Simulation summary

Sb in place of one Ni atom 4.3 Å below the Al-terminated NiAl(100) surface was studied in rev-vdW-DF2, where its height h of Sb above the top atoms of the bare surface equals -4.04 angstrom, its Sb offset from the lattice site equals 0.27 angstrom, its Sb–Ni NN distance equals 2.57 angstrom, its Sb–Al NN distance equals 2.75 angstrom, its QTAIM charge of Sb equals -1.11 e and its largest shift in a host atom's position equals 0.54 angstrom.
Sb in place of one Ru atom in the top plane of the Ru(10-11) surface was studied in rev-vdW-DF2, where its height h of Sb above the top atoms of the bare surface equals 0.44 angstrom, its Sb offset from the lattice site equals 0.46 angstrom, its Sb–Ru NN distance equals 2.72 angstrom, its QTAIM charge of Sb equals 0.20 e and its largest shift in a host atom's position equals 0.09 angstrom.